DFT results

r2SCAN+rVV10 predicts that NaCmTe2 [R-3m] has a Cm–Te nearest-neighbor distance of 3.14 Å and a Na–Te nearest-neighbor distance of 3.22 Å. r2SCAN+U predicts that monoclinic CrUF6 [C2/m] has a Cr–F nearest-neighbor distance of 1.99 Å and a U–F nearest-neighbor distance of 2.14 Å.